Calculated properties

We ran LAK on r2SCAN geometries on an In atom (bonded to 6 O; 3.52 Å from the defect) at an O vacancy with one H 3.9 Å away (charge -1; as H on metal; the missing O was bonded to 1 In, 2 Ga and 1 Zn; the metals nearest to the vacant site are Ga at 1.8 Å, In at 2.0 Å, In at 2.2 Å, Zn at 2.5 Å and In at 3.2 Å) in amorphous In-Ga-Zn oxide (In:Ga:Zn = 1:2:1) (remark: such values missed their lab check, which had only other elements; a learned potential made the glass; the structure isn't a minimum in HSE06; metals trap two of the electrons, and in HSE06 such forms are almost never as stable as charge +1) and found that its ¹¹⁵In NMR quadrupolar coupling parameter C_Q is -408 MHz. When (10-10) cleavage of hexagonal SiC (silicon carbide) [#186] (6H polytype, a cut that shares one atomic plane's atoms between the two sides, with Si and C outermost on both sides) is calculated with DFT-r2SCAN (remark: this cut was chosen for its relaxed work, and a flat one may break fewer bonds; on a k-mesh that may miss the band edges), the computed band-gap energy at an unrelaxed cleavage opening of 0.15 Å is 2.36 eV, the computed band-gap energy at an unrelaxed cleavage opening of 0.3 Å is 2.26 eV, the computed band-gap energy at an unrelaxed cleavage opening of 0.45 Å is 2.07 eV, the computed band-gap energy at an unrelaxed cleavage opening of 0.54 Å is 1.90 eV, the computed band-gap energy at an unrelaxed cleavage opening of 0.6 Å is 1.77 eV and the computed band-gap energy at an unrelaxed cleavage opening of 0.8 Å is 1.34 eV. We ran PBE0-D3(BJ) on r2SCAN+rVV10 geometries on the reaction S-S + HBr → S-Br + H-S of one molecule with one S-S bond in amorphous GeS2 (at the bond with the lowest transition state found) (remark: barely checked against measurements; a learned potential made the glass; probably about 0.2 eV too low, to judge by coupled cluster on molecules) and found that its reaction barrier measured from the molecule's most stable state beside the bond is 1.26 eV. We ran DFT-PBEsol on the band of the skeletal bend at C bonded to three C and Ru (mixed with the C-C stretch of CH3 bonded to C; the highest in wavenumber of 4 such; one mode per cell) at the reacting site after the step O-H* + Ru(EtCp)(dmpd) → O-Ru(dmpd)* + EtCpH (dmpd = 2,4-dimethylpentadienyl) on hydroxylated α-cristobalite SiO2(101) (single silanols, 4.9 OH/nm²) (1.6 nm² surface cell) (remark: not checked against measurements; the product may have lower forms; rough, from few k-points) and found that its in-plane infrared intensity Ix + Iy per cell is 1.0 km/mol. When an O atom (bonded to 1 In, 1 Ga and 1 Zn; 2.80 Å from the defect) at interstitial H (charge -1; as H on metal; nearest metals In at 1.8 Å, Ga at 2.2 Å, Zn at 2.6 Å, Zn at 2.7 Å and Ga at 2.9 Å) in In-Ga-Zn oxide (amorphous, 5:1:6 metal atomic ratio) is calculated with DFT-r2SCAN (remark: such values missed their lab check; a learned potential made the glass; usually not the lowest form at this charge; the sign means little, as η is near 1), the electric quadrupole coupling constant C_Q of the O-17 nucleus is -4.88 MHz and the asymmetry parameter η of the electric field gradient tensor is 0.91. When a H interstitial defect next to a substitutional B impurity at the Al site in AlN (aluminum nitride) (charge 0, spin 1/2, about Cs symmetry, nucleus: N with 1 B at 1.60 Å and 3 Al at 1.92 to 1.93 Å, 1.6 Å from the atom with the most spin, mean of 2 alike) is calculated with r2SCAN on HSE06 geometries (remark: this charge is never the stable one), the ¹⁴N nuclear quadrupole coupling constant is 1.56 MHz and the net spin within the atom's Voronoi cell is 0.045 electrons. We ran HSE06 on r2SCAN geometries on an O atom (bonded to 1 Ga and 3 Zn; 2.75 Å from the defect) at interstitial H (charge +1; as a hydroxyl; nearest metals Zn at 2.4 Å, Zn at 2.4 Å, Zn at 2.5 Å, In at 2.8 Å and Ga at 2.8 Å) in In-Ga-Zn oxide (amorphous, 1:3:6 metal atomic ratio) (remark: such values missed their lab check; a learned potential made the glass; includes a lasting rearrangement of the glass) and found that its electric quadrupole coupling constant C_Q of the O-17 nucleus is -2.00 MHz. We ran B3LYP-D4/C-PCM on the second transition state in the aqueous cleavage of the In-O bond of In(OH)2(H2O)-OSn(OH)3 (a cluster model of an oxide of In, Ga, Zn or Sn, such as IGZO or ITO) by H3PO4 (3 further explicit waters, etchant at 1 mol/L, a path on which the metal first binds the new group; at this point: In-O breaks) and found that its magnitude of the imaginary frequency ν‡ is 73 cm⁻¹. When AlCl3I* → AlCl2I* + Cl* on Al/Cu-terminated θ-CuAl2(101) is calculated with harmonic transition-state theory on RPBE//rev-vdW-DF2, the log10 of the forward rate constant in s⁻¹ at 200 °C is 12.5, the log10 of the forward rate constant in s⁻¹ at 300 °C is 12.5, the log10 of the forward rate constant in s⁻¹ at 400 °C is 12.5 and the common logarithm of the rate constant of the back reaction in s⁻¹ per site, at 300 °C and unit coverages is 6.0. When CF2 on fluorinated r-GeO2(110) with terminal and bridging F densities of 5.6 and 5.6 nm⁻² (intact molecule, surface coverage 0.93 nm^-2) is calculated with r2SCAN+rVV10 (remark: not checked against measurements; depends on the slab's thickness; at best metastable, as a reacted form is lower in r2SCAN+rVV10), the adsorption energy (negative if bound) is -0.29 eV. We ran HSE06 on r2SCAN geometries on an O atom (bonded to 1 Ga and 2 Zn; 3.36 Å from the defect) at interstitial H (charge -1; as H on metal; nearest metals Zn at 1.7 Å, Zn at 1.8 Å, Zn at 2.9 Å, Zn at 3.0 Å and Ga at 3.1 Å) in amorphous oxide of Ga and Zn in the atomic ratio 1:5 (remark: such values missed their lab check; a learned potential made the glass; usually not the lowest form at this charge) and found that its electric quadrupole coupling constant C_Q of the O-17 nucleus is 4.35 MHz. We ran ωB97M-V/SMD//B3LYP-D4 on the aqueous cleavage of the Si-Cl bond of Si(SiH3)3-Cl (a cluster model of silicon after a halogen's etch) by HO2⁻ (keeping its O-O bond) (3 extra explicit H2O, [etchant] = 1 M, associative pathway) (remark: this method missed its lab check; the change with temperature is unreliable; rough, as its top isn't a saddle) and found that its ΔG‡(80 °C, largest rise from reactants or any earlier minimum) is 24.2 kJ/mol and its log10 k (Eyring, per bond, k in s⁻¹, 80 °C, 1 M etchant) is 9.3. We ran DFT-PBEsol on interstitial B at the coincidence interface of Si-terminated CoSi2(111) with bcc Ta(110) (one impurity atom per 1.22 nm², near-coincidence match of 5:8 surface cells, in-plane rotation 24.7°, misfit accommodated by straining the tantalum 0.5% and -1.5%) (remark: the same calculation in r2SCAN missed its lab check; an idealized interface, with no sites tried inside the Ta; it's nearly two separate defects in one place; on the faces it's nearly two separate defects; the conductor would break within itself first) and found that its change in Griffith work of interfacial separation per solute atom (Rice-Wang, negative if embrittling), solute on the tantalum fracture surface is 0.06 eV. When an ordered monolayer of the thiol C6H5F9S (R-SH → RS* + ½ H2, R = 1H,1H,2H,2H-perfluorohexyl) on pristine Ta(110) is calculated with r2SCAN+rVV10 on rev-vdW-DF2 geometries (remark: not checked against measurements; a small difference, which magnifies errors), the ΔE_rxn per additional molecule for a coverage change from 2.61 to 3.26 nm⁻² (exothermic if negative) is -4.1 eV and the ΔE_rxn per additional molecule for a coverage change from 3.26 to 3.72 nm⁻² (exothermic if negative) is -2.4 eV. When an O-site vacancy next to a substitutional Al impurity at the Hf site in ferroelectric orthorhombic hafnium dioxide (net charge +2, electron spin 1/2, host O site with 4 bonds to Hf averaging 2.18 Å, symmetry close to C1) is calculated with r2SCAN on HSE06 geometries (remark: the electron may be partly the host's own), the spin population summed over all Al atoms is -0.01 electrons, the spin population summed over all Hf atoms is -0.02 electrons and the spin population summed over all O atoms is 1.03 electrons. When a H interstitial defect next to interstitial F in fluorite calcium fluoride (charge 0, C3v symmetry, local vibrational mode: the 2nd highest of 4, a bend or wag of H across its bond to F, 2-fold degenerate) is calculated with PBEsol at r2SCAN's lattice, the harmonic vibrational frequency is 1152 cm⁻¹. When β-Si3N4(10-10) with 4.5 NH2 and 4.5 NH per nm², after replacing 1.5 NH2 per nm² by Br (1.32 nm² cell) is calculated with r2SCAN+rVV10 (remark: from a provisional projection), the average Br–Si ICOHP of added Br bonded to 1 Si is -5.79 eV and the average Br–Si ICOBI of added Br atoms coordinated to 1 Si is 0.77. We ran HSE06 on r2SCAN geometries on an interstitial metal impurity, Sn, in hydrogenated amorphous Si with 10 at.% H (total cell charge 0, mean over cells of the lowest-energy site) (remark: not checked against measurements; a learned potential made the glass; the glass settled further in some cells) and found that its solution energy relative to an isolated Sn atom is -2.78 eV. When the vapor-phase ligand metathesis of Co(CH2CHCH2)(CO)3 with SiH(CH3)3 giving CoH(CO)3 and Si(CH2CHCH2)(CH3)3 is calculated with ωB97M-V//ωB97X-D3(BJ) (remark: not checked against measurements), the ΔH_rxn at 298 K is 55.7 kJ/mol, the Gibbs free energy of reaction at 100 °C and 1 bar is 41.9 kJ/mol, the Gibbs free energy of reaction at 200 °C and 1 bar is 38.4 kJ/mol, the Gibbs free energy of reaction at 300 °C and 1 bar is 34.8 kJ/mol and the Gibbs free energy of reaction at 400 °C and 1 bar is 31.2 kJ/mol. We ran HISS on O-site Cl in amorphous Ga-Zn mixed oxide ([Ga]:[Zn] = 1:2) (site: O, original bonds: O–Ga 1.83 Å, O–Ga 1.85 Å, O–Zn 1.99 Å) (remark: a learned potential made the glass; not checked against measurements; one site in one model; includes a lasting rearrangement of the glass) and found that its Fermi level, counted upwards from the conduction band minimum, at which the ion takes two electrons and parts into a neutral O vacancy and a distant ion (charge +1) is -0.13 eV. We ran RPBE on vacancy-assisted diffusion of substitutional Sn on Ag sites in Ag (elemental silver) (path: the lowest for long-range travel) and found that its Em is 0.56 eV. We ran DFT-r2SCAN on an O atom (bonded to 1 In and 2 Ga; 3.91 Å from the defect) at an O vacancy (charge +2; the missing O was bonded to 2 Ga and 1 Zn; nearest metals Ga at 2.1 Å, Ga at 2.4 Å, Ga at 2.8 Å, Ga at 3.0 Å and Zn at 3.2 Å) in amorphous In-Ga-Zn oxide (In:Ga:Zn = 1:4:1) (remark: such values missed their lab check; a learned potential made the glass) and found that its electric quadrupole coupling constant C_Q of the O-17 nucleus is 4.65 MHz and its asymmetry parameter η of the electric field gradient tensor is 0.58. We ran DFT-r2SCAN on a C interstitial defect in monoclinic zirconium oxide (total spin moment of 0 μB in the +4 charge state and 1 μB in the +3 charge state, with a metastable structure in the +3 charge state) (remark: one charge is never the lowest (negative U); such energies were too low in their lab check) and found that its classical (Franck-Condon) emission energy for radiative electron capture at charge +4 is 0.52 eV and its vertical absorption energy for exciting an electron from the defect at charge +3 to the conduction band is 3.79 eV. When (V_N + H) near the interface of Al0.25Ga0.75N(0001) with overlying Al2O3 (1.5 Å from the Al2O3/Ga-face Al0.25Ga0.75N(0001) interface (interface 1), on the Al0.25Ga0.75N side) is calculated with DFT-HSE06 (remark: one site in one model; the defect moves or rebonds away from this site; includes a wider rearrangement of the stack; an unsure charge correction; the passivant doesn't stay bonded at the defect; its depth differs with its charge; not checked against measurements), the E_pass (vs. H2 molecules, EF at Al0.25Ga0.75N midgap, exothermic if negative) is 0.89 eV.